Simulation summary

With RPBE, we obtain for tetragonal Cu2 La1 Si2 (I4/mmm) (remark: not checked against measurements) a ħ²ω_p² (Drude, E ∥ a) of 22.3 eV² and a ħ²ω_p² (Drude, E ∥ c) of 22.5 eV².
Calculations on LuAlSi (Cmcm) with GGA-PBEsol (remark: not checked against measurements) yield a ħ²ω_p² (Drude, E ∥ a) of 27.3 eV², a squared Drude plasma frequency (ħω_p)² along b of 11.4 eV² and a ħ²ω_p² (Drude, E ∥ c) of 19.3 eV².